Calculated properties

Task: estimate the optB88-vdW result for a two-dimensional (2D) nanosheet of TiSnS₂Se₂ (space group Pm, No. 6) (4L) (remark: doubtful).
Answer: work function 6.16 eV

Q: What does PBE give for the monoclinic CoSb₂(001) surface (t_film = 8.8 Å)?
A: The work function is 4.58 eV.

Experiment gives Y (P63/mmc) a work function of 3.07 eV (thermal work function).
Q: What does rev-vdW-DF2 give for the hcp Y(112̄0) surface (t_film = 7.2 Å)?
A: The work function is 3.13 eV.

Task: estimate the PBE result for the (001) surface of Ti3Sn (space group Cmcm) (9.5 Å film).
Answer: work function 4.25 eV

Q: What does optB86b-vdW give for the RuMnO₄(010) surface (space group Cmmm, No. 65) (t_film = 6.4 Å) (remark: doubtful)?
A: The work function is 6.57 eV.

Q: What does r2SCAN+D3(BJ) give for a two-dimensional (2D) nanosheet of TiSSe (space group P3m1, No. 156) (1 ML)?
A: The work function is 5.48 eV.

Q: What does PBE give for the (001) surface of α-Sr2VO4 (space group I4/mmm) (19.2 Å film)?
A: The work function is 1.88 eV.

Task: estimate the LDA result for the fluorite-type Al₂Cu(111) surface (space group Fm3̄m, No. 225) (t_film = 9.9 Å).
Answer: work function 4.34 eV

Q: What does PBE give for a neutral tellurium-on-bismuth antisite defect (Te_{Bi}) in a sheet of GeBi₂Te₄ (simulation box of 28 atoms)?
A: The work function is 4.71 eV.

Task: estimate the LDA result for the (001) surface of NbH (space group I4/mmm) (9.8 Å film).
Answer: work function 3.51 eV

Task: estimate the PBE+rVV10L result for the (100) surface of TiMo (space group Cmmm) (14.3 Å film).
Answer: work function 3.81 eV

Q: What does LDA give for a two-dimensional (2D) nanosheet of 3R-NbS₂ (1 ML)?
A: The work function is 6.30 eV.

Q: What does LDA give for a (100) film of Pt2GeSi (about 7 Å thick (on the ordered crystal's own axes), with Ti for the outermost Ge)?
A: The work function is 4.56 eV.

Task: estimate the PBE result for the CoWP(001) surface (space group Pnma, No. 62) (t_film = 6.7 Å).
Answer: work function 4.29 eV

When Fe (bcc, Im-3m) is measured, the work function is 4.68 eV (single crystal, (001) face).
Q: What does PBE give for the Fe(001) surface (space group Fm3̄m, No. 225) (t_film = 8.5 Å) (remark: doubtful)?
A: The work function is 4.90 eV.

Task: estimate the rev-vdW-DF2 result for the LiSc₂Ga₂(100) surface (space group P4/mbm, No. 127) (t_film = 10.3 Å).
Answer: work function 3.63 eV